First-principles data

r2SCAN predicts that Hf5ZrN6 (P-6m2, #187) has a lattice constant a of 3.142 Å and a lattice constant c of 16.28 Å.